pyrite-type magnesium peroxide, neutral Mg monovacancy
functional: r2SCAN with the RPA's correction
V_Mg formation energy (RPA-corrected): 9.17 eV